* NbMo2Se4 (C2/m), +3% uniaxial strain along [001]: GGA-PBEsol unit-cell edge length a 13.62 Å, b 3.235 Å, c-axis lattice parameter 6.461 Å, D<sub>calc</sub> 7.718 g/cm³, average nearest-neighbor distance 2.538 Å, shortest Se nearest-neighbour distance 2.490 Å